Calculated properties

DFT (r2SCAN) gives Mg3WPd12 [P4/mmm] (at 12 GPa) a volume of 14.2 Å³/atom.
DFT (r2SCAN) predicts that Co₃PtCu₄ [P2/m] (-1.6% isotropic strain within the (001) plane) has a density of states within about 0.2 eV of the Fermi level of 0.624 states/eV per atom, a spin polarisation near the Fermi level of -52.81 %, a largest spin moment on one atom of 1.966 μB, an energy relative to the unstrained cell of 2.699 meV/atom and a mean in-plane stress, positive in tension of -2.218 GPa.
DFT (PBEsol) predicts that PbSi₄C₅ [Cm] has a hole mass (harmonic mean over directions) of 0.613 m_e.
LDA+U predicts that CdCl2-type cobaltous chloride has a largest spin moment on one atom of 2.682 μB. Experimentally, it has an ordered moment of 3.1 μB (rhombohedral, for Co, neutron diffraction).
evGW@r2SCAN predicts that NaVBr₆ [F4̄3m] has an onset of strong absorption (10 per μm) of 3.063 eV, a reflectance at 589 nm of 18.80 %, a refractive index at 589 nm of 2.531, an extinction coefficient at 589 nm of 0.000, a refractive index at 193 nm of 1.167 and an extinction coefficient at 193 nm of 0.454.
MACE-MPA-0 (machine-learned potential) predicts that MgYRh₂Ge₂ [P3̄m1] has a shear modulus (Hill average) of 51.96 GPa, a Young's modulus (Hill average) of 132.9 GPa, an elastic constant C11 of 189.8 GPa, an elastic constant C12 of 73.90 GPa, an elastic constant C13 of 55.39 GPa and an elastic constant C33 of 159.6 GPa.
HSE12s gives La₃FeGaS₇ [P6₃] (FM) a net moment of 0.00 μB/atom.
DFT (PBEsol) predicts that LiSc₂Ni [P4/mmm] has a theoretical band gap of 0.00 eV.
SCAN predicts that Ga₃Al₂P₄Sb [Imm2] ((001)-plane biaxial strain: +4.5%, cell clamped out of plane) has a theoretical smallest direct gap of 0.857 eV.
PBEsol0 predicts that CCl₃F [Pnma] has a theoretical band gap of 7.22 eV.
MACE-MPA-0 (machine-learned potential) gives Ti₂IrAl₃ [Cmmm] an energy of formation of -0.61 eV/atom.
DFT (r2SCAN) predicts that CrNi₅Cu₂ [I4/mmm] has a transverse speed of sound in a polycrystal of 3.194 km/s and an elastic Debye temperature of 478.2 K.